Simulation summary

compound; symmetry; case; functional; remark; result
BVSi2; R3m; at a pressure of 8 GPa; MACE-MPA-0 (machine-learned potential); -; volume 11.3 Å³/atom
Cd2HgSeTe2; P3m1; +1.5% biaxial strain in the (0001) plane, other dimensions held; PBEsol0; -; calculated band gap 0.93 eV
PbSiCSn; R3m; lattice parameters set to GeSiCSn values; rVV10; -; "density of states within about 0.2 eV of the Fermi level 0.358 states/eV per atom; mean Fermi velocity 8.684 10⁵ m/s"
Ge2STe; R-3m; -; LDA; -; bulk modulus 66 GPa
KScO2; R-3m; -1.5% uniaxial strain along [1-100]; LDA; -; "energy relative to the unstrained cell 2.031 meV/atom; uniaxial stress, positive in tension -3.343 GPa"
BaSrPb2O6; P4/mmm; -; PBE; doubtful; density of states within about 0.2 eV of the Fermi level 0.075 states/eV per atom
KScAu2Al2; Cm; -; PBE; -; "density 6.549 g/cm³; mean distance to the nearest neighbour 2.698 Å; lattice constant a 10.57 Å; lattice constant b 4.627 Å; lattice constant c 7.512 Å; β of the conventional cell 132.7 °"
Ta6CN2; P312; -; PBE; -; density of states within about 0.2 eV of the Fermi level 0.293 states/eV per atom
Ba3B2As4; P212121; -; PBEsol; -; hole mass (harmonic mean over directions) 1.560 m_e
RbKRhF6; F-43m; +0.75% uniaxial strain along [001]; PBEsol; -; calculated band gap 0.00 eV
Co3Pd; P-6m2; -; PBEsol; -; formation energy 0.09 eV/atom
WPtGe; P-62m; -; rSCAN; -; volume 15.3 Å³/atom
GaAlNAs; R3m; -1% strain applied along the [0001] axis; PET-MAD-S 1.6 (machine-learned potential); -; volume 16.0 Å³/atom
SnSi3O8; P-4m2; -; LAK; doubtful: it includes the strain energy of another functional's geometry; formation energy -2.62 eV/atom
Sr2ZrTiO6; P4/mmm; P4/mmm site ordering, fraction of unlike pairs = 33%; PBEsol; -; calculated band gap 1.87 eV
Cd3In2GeO8; Cm; lattice parameters set to Cd3In2SiO8 values; LDA; -; "mean distance to the nearest neighbour 2.023 Å; mean distance from the Ge site to its 6 nearest neighbours 1.956 Å"
Nb2TaGeO8; Pmm2; at a pressure of 2 GPa; PBE; -; density of states within about 0.4 eV of the Fermi level 0.357 states/eV per atom
HfZrS4; -; sheet, +2.4% uniaxial strain along a shortest lattice vector; HSE06@PBE; -; calculated band gap 2.07 eV
MgLa2O4; I4/mmm; ε_biax = +1.6% in the (001) plane; r2SCAN; -; calculated band gap 2.96 eV
SnGe; P63mc; -; PBEsol; -; volume 28.5 Å³/atom
Y3Sc4N7; R-3m; R-3m site ordering, fraction of unlike pairs = 14%; optB88-vdW; -; calculated band gap 0.00 eV
3R-MoSSe; R3m; -; PBE; -; calculated smallest direct gap 1.687 eV
Ni2PdSn; F-43m; lattice parameters set to Ni2CuSn values; WC; -; net magnetic moment 0.00 μB/atom
ScGa2AlO6; R3; +1% strain applied along the [11-20] axis; PBE; -; "lattice constant a 5.091 Å; lattice constant c 13.56 Å; density 5.000 g/cm³; mean distance to the nearest neighbour 1.942 Å; shortest distance from O to its first shell of neighbours 1.903 Å; longest distance from O to its first shell of neighbours 2.211 Å"